Calculated properties

r2SCAN+U predicts that the (10-1) face of Co2B2O5 (P-1, triclinic) (terminated by O over Co) has a calculated forbidden gap width at the crystal surface of 2.69 eV. DFT (r2SCAN) predicts that the (001) face of Ba2TaN3 (C2/c, monoclinic) (terminated by N over Ba) has a calculated forbidden gap width at the crystal surface of 2.05 eV. r2SCAN+rVV10 gives the (0001) surface of hexagonal ZnIn2S4 (P-3m1) (ending in S over In) a calculated forbidden gap width at the crystal surface of 0.52 eV. DFT (r2SCAN) predicts that the (010) surface of HgBeS2 (Pna21) (ending in S over HgBe) has a calculated forbidden gap width at the crystal surface of 1.97 eV. DFT (r2SCAN) gives the (112) face of RhVO4 (Cmcm, orthorhombic) (terminated by 2 O over O) a calculated forbidden gap width at the crystal surface of 0.45 eV. DFT (r2SCAN) predicts that the (101) surface of Sr7GeN6 (Pbcn) (ending in Sr over Sr and SrN) has a calculated forbidden gap width at the crystal surface of 0.70 eV. r2SCAN+rVV10 predicts that the (100) surface of Ba2YGaTe5 (Cmc21) (ending in Ba2YGaTe5 over Ba2YGaTe5) has a calculated forbidden gap width at the crystal surface of 0.70 eV. r2SCAN+rVV10 gives the (0001) face of Bi5Ga3Cl12 (R-3c, rhombohedral) (terminated by Bi over 3 Cl) a calculated forbidden gap width at the crystal surface of 2.02 eV. r2SCAN+rVV10 predicts that the (01-1) face of Nb2S9 (P-1, triclinic) (terminated by 3 S over S) has a calculated forbidden gap width at the crystal surface of 1.33 eV. DFT (r2SCAN) predicts that the (10-12) face of CaMg2As2 (P-3m1, trigonal) (terminated by half a plane of Ca over Mg) has a calculated forbidden gap width at the crystal surface of 1.67 eV. r2SCAN+U predicts that the (0001) face of MnGe(BO3)2 (R-3, rhombohedral) (terminated by half a plane of Mn over BO3) has a calculated forbidden gap width at the crystal surface of 2.48 eV. DFT (r2SCAN) gives the (101) face of Hf3Ni4Sb4 (I-42m, tetragonal) (terminated by half a plane of Sb over Ni) a calculated forbidden gap width at the crystal surface of 0.19 eV. r2SCAN+rVV10 gives the (10-2) surface of BiAsTe3 (P21/m) (ending in Te over BiTe, As and Te) a calculated forbidden gap width at the crystal surface of 0.66 eV. DFT (r2SCAN) gives the (10-10) face of Ba3ZnTiWO9 (P6_3mc, hexagonal) (terminated by half a plane of Ba2Zn2 over O) a calculated forbidden gap width at the crystal surface of 3.37 eV. DFT (r2SCAN) gives the (11-20) face of rhombohedral BaTiO3 (terminated by half a plane of O over BaTiO) a calculated forbidden gap width at the crystal surface of 2.40 eV. r2SCAN+U predicts that the (110) face of clinopyroxene CaMnSi2O6 (terminated by O over Mn) has a calculated forbidden gap width at the crystal surface of 3.24 eV. DFT (r2SCAN) gives the (120) surface of Cu2CdSiSe4 (Pmn21) (ending in CuSe over CdSe and Se) a calculated forbidden gap width at the crystal surface of 0.80 eV. DFT (r2SCAN) predicts that the (001) face of RbInP2O7 (P2_1/c, monoclinic) (terminated by half a plane of O over O) has a calculated forbidden gap width at the crystal surface of 3.87 eV. DFT (r2SCAN) predicts that the (100) face of Cu2Te2O5Cl2 (P-4, tetragonal) (terminated by half a plane of O over Cl) has a calculated forbidden gap width at the crystal surface of 1.01 eV. DFT (r2SCAN) gives the (100) surface of R-Nb2O5 (C2/m) (ending in O over NbO) a calculated forbidden gap width at the crystal surface of 1.60 eV. r2SCAN+U predicts that the (100) surface of HfVF6 (Fm-3m) (ending in half a plane of F over HfVF4, 2 F and HfVF4) has a calculated forbidden gap width at the crystal surface of 2.46 eV. DFT (r2SCAN) gives the (110) face of Na5WO4N (Cmc2_1, orthorhombic) (terminated by half a plane of Na over N, O, half a plane of Na and NaWO) a calculated forbidden gap width at the crystal surface of 2.73 eV. DFT (r2SCAN) gives the (11-1) face of CaMg5Se6 (C2/m, monoclinic) (terminated by Se over 2 Mg) a calculated forbidden gap width at the crystal surface of 2.83 eV. DFT (r2SCAN) predicts that the (100) surface of Al2O3 (Pbcn) (ending in O over Al) has a calculated forbidden gap width at the crystal surface of 4.85 eV.